First-principles data

| crystal | case | theory | remark | reaction energy of the ligand's uptake [eV] |
|---|---|---|---|---|
| F-terminated m-ZrO2(-111) (18.0 F nm⁻²) | reaction Zr(CF3COO)3* + F* + CF3COOH(g) → Zr(CF3COO)4* + HF(g) at a top Zr atom (originally bonded to 6 F; already out on the surface, 6.4 Å from its lattice site), with surface reconstruction, 1.33 nm² surface cell | ωB97M-V//r²SCAN+rVV10 | not checked against measurements; crowded by its periodic images; includes a rearrangement of the surface; the surface has many rebuilt forms, and lower ones may exist; the surface is metastable, as it has a lower form | -0.63 |
| fluorinated α-Al2O3(0001), θ(F) = 10.2 nm⁻² | reaction Al(OH)2* + F* + H2O(g) → Al(OH)3* + HF(g) at a top Al atom (originally bonded to 3 F and 3 O), with surface reconstruction, 1.37 nm² surface cell | r²SCAN+rVV10 | not checked against measurements; a state may be metastable; the surface has many rebuilt forms, and lower ones may exist | -0.02 |
| HfF4 (-111) surface | reaction Hf(CH3)3* + F* + Al(CH3)3(g) → Hf(CH3)4* + AlF(CH3)2(g) at a top Hf atom (originally bonded to 6 F), simulation cell with a 1.78 nm² cross-section parallel to the surface | ωB97M-V//r²SCAN+rVV10 | not checked against measurements | 1.03 |
| α-AlF3(01-12) with one extra AlF3 formula unit | reaction Al* + F* + CF3COOH(g) → Al(CF3COO)* + HF(g) at the added Al atom (originally bonded to 5 F), simulation cell with a 1.92 nm² cross-section parallel to the surface | rev-vdW-DF2//r²SCAN+rVV10 | not checked against measurements; a state may be metastable | -0.14 |
| ZnF2(110) | reaction Zn(NMe3)* + NMe3(g) → Zn(NMe3)2* at a top Zn atom (originally bonded to 5 F), 1.65 nm² cell | r²SCAN+rVV10 | not checked against measurements; a state may be metastable | 0.34 |